Computed values

formula & space group & method & rigidity modulus [GPa] & Young's modulus [GPa] & Poisson ratio (ν) & density ρ [g/cm3] & bulk modulus of elasticity [GPa] & universal anisotropy index A^U \\
\hline
rhombohedral CdRhF$_6$ & R-3 & r²SCAN & 14.6 & 37.5 & 0.29 & 4.99 & 27.6 & 4.2 \\
Gd3Lu5O12 & P1 & r²SCAN & 67.2 & 176 & 0.31 & 8.76 & 154 & 0.09 \\
hexagonal Sc$_3$Rh$_2$IrSn$_3$ & P-62m & r²SCAN & 43.6 & 118 & 0.35 & 8.68 & 123 & 0.82 \\
cubic CrMnIrSi & F-43m & r²SCAN & 97.5 & 252 & 0.29 & 10.6 & 201 & 0.54 \\